DFT results

a self-trapped hole center in a-In2O3 (peroxide configuration, q = +2) (Fermi level at the conduction band minimum, against the perfect film) was studied in HISS (remark: a learned potential made the glass; not checked against measurements, and a related check on crystals missed), where its standard deviation over sites at the top of the valence band of the formation energy (charge +2) equals 0.22 eV.
gaseous BMeBr (name: bromo(methyl)boron) was studied in ωB97M-V//ωB97X-D3(BJ), where its B 2p component of the MO hosting the attached electron after geometry relaxation of the anion equals 40 %, its B 2s component of the MO hosting the attached electron after geometry relaxation of the anion equals 32 %, its Br 4p component of the MO hosting the attached electron after geometry relaxation of the anion equals 10 %, its H 1s component of the MO hosting the attached electron after geometry relaxation of the anion equals 5 %, its excess-electron orbital weight outside the occupied free-atom shells (relaxed anion) equals 9 % and its r_rms of the extra electron's orbital in the relaxed anion equals 1.9 Å.
The etch step F2(g) → F (near the surface, with no covalent bond to it) + F (on its neighbour Si), with the surface's C-Si parted (the first reaction of F2 near the C-Si back bond of (*Si)3CF) on 4H-SiC(000-1), with one F on each top C atom (0.98 nm² cell) was studied in HSE06-D3(BJ)//r2SCAN+rVV10 (remark: not checked against measurements; its electronic state is in doubt; on the hexagonally stacked one of this polytype's two terraces), where its reaction energy relative to the separated reactants equals 0.31 eV.
m-Hf0.5Zr0.5O2 (space group P21/c) with substitutional Al at 3.12% and Ga at 3.12% of cation sites plus charge-compensating vacancies at 1.56% of O sites (zero pressure, one Hf15Zr15AlGaO63 SQS) was studied in r2SCAN+rVV10, where its mean Born dynamical charge of Al equals 3.47 e, its mean Born dynamical charge of Hf equals 5.12 e, its mean Born dynamical charge of Zr equals 5.22 e, its mean Born dynamical charge of Ga equals 3.35 e and its mean Born dynamical charge of O equals -2.57 e.
the isolated neutral Ag–In diatomic system (lowest state found, E(AB) − E(A) − E(B)) was studied in scalar-relativistic Hartree-Fock (remark: not checked against measurements), where its interaction potential at an internuclear distance of 0.35 Å equals 8849.7 eV, its interaction potential at an internuclear distance of 0.4 Å equals 6107.9 eV, its interaction potential at an internuclear distance of 0.45 Å equals 4416.6 eV, its interaction potential at an internuclear distance of 0.5 Å equals 3289.2 eV, its interaction potential at an internuclear distance of 0.6 Å equals 1881.3 eV and its interaction potential at an internuclear distance of 0.7 Å equals 1079.4 eV.
Within optB88-vdW//rev-vdW-DF2, Mo(C6H6)(CO)2 adsorbed on the Mo (110) facet (remark: the same calculation in rev-vdW-DF2 missed its lab check) is found to have a formation energy ΔE_f with respect to solid molybdenum and gaseous CH4, H2O and H2 of 5.85 eV.
The reaction Si-H* + BuSH → Si-SBu* + H2 (BuSH = butanethiol) on Si0.5Ge0.5(100)-(2×1), with one H on each dimer atom (1.22 nm² cell) was studied in optB88-vdW//r2SCAN+rVV10 (remark: not checked against measurements; one random arrangement of the alloy), where its E(adsorbed products) − E(separated reactants) equals -1.00 eV, its ΔE_r for non-interacting reactants going to non-interacting products equals -0.93 eV and its byproduct desorption energy, E_des equals 0.07 eV.
Within TASK on r2SCAN geometries, ZnO (P63mc) with Be on 6.25% of the Zn sites (2.6×10²¹ cm⁻³) (periodic array of neutral dopants, at the undoped r2SCAN lattice, no spin-orbit coupling) (remark: the same calculation in HSE06 missed its lab check) is found to have a computed change in E_g with doping (host-like valence edge to host-like conduction edge) of 0.120 eV.
Within HSE06-D3(BJ)//r2SCAN+rVV10, the etch step (*N)2(*NH)Si(NH2) + HF(g) + NH3(g) → (*N)(*NH)SiF(NH2) + *NH + NH3(g) (HF breaking the Si-N back bond (to *N), with NH3 as the proton's relay) on β-Si3N4(0001) with 6.0 × 10^14 cm⁻² NH2 and 6.0 × 10^14 cm⁻² NH (1.50 nm² supercell) (remark: r2SCAN+rVV10 missed its lab check on barriers) is found to have an activation barrier relative to the adsorbed state of 1.85 eV and a ΔE_TS (relative to the separated reactants) of 0.68 eV.
the isolated neutral Y–Ag diatomic system (lowest-energy electronic state found) was studied in scalar-relativistic r2SCAN, where its energy gap between the two lowest electronic configurations found at 1.5 Å equals 0.01 eV, its energy gap between the two lowest electronic configurations found at 1.6 Å equals 0.09 eV, its energy gap between the two lowest electronic configurations found at 1.8 Å equals 0.02 eV, its energy gap between the two lowest electronic configurations found at 2 Å equals 0.06 eV, its energy gap between the two lowest electronic configurations found at 2.2 Å equals 0.10 eV and its energy gap between the two lowest electronic configurations found at 2.4 Å equals 0.13 eV.
Within DFT (r2SCAN), an O atom (bonded to 1 Ga and 2 Zn; to 1 Ga and 3 Zn without the defect; 3.48 Å from the defect) at an O vacancy (charge +2; the missing O was bonded to 1 Ga and 2 Zn; nearest metals Zn at 2.5 Å, Zn at 2.5 Å, Ga at 2.9 Å, Ga at 3.1 Å and Ga at 3.4 Å) in amorphous GaZnO_x (Ga/Zn = 1/2) (remark: not checked against measurements; a learned potential made the glass; includes a lasting rearrangement of the glass; without the cell's charged background, about 0.2 eV higher per unit of positive charge; with the core hole its sign may differ) is found to have an initial-state O 1s core-level shift (CLS) from the mean O binding energy in the defect-free film of -0.16 eV and an initial-state chemical shift of the O 1s XPS binding energy from the same atom's defect-free value of -0.34 eV.
Within DFT (r2SCAN), interstitial N at the metastable form of the coincidence interface of C54 TiSi2(001) with N-terminated wurtzite AlN(000-1) (one solute atom per 0.79 nm², matched at 4:9 surface cells, rotated by 0.1°, AlN strained by 2.5% and 1.9%, with a the shortest axis and c the longest) (remark: not checked against measurements; an idealized interface, with no sites tried inside the AlN; the clean interface may be only metastable) is found to have a segregation energy at the most stable site, relative to an interstitial site in bulk TiSi2 (negative = favourable) of -2.60 eV.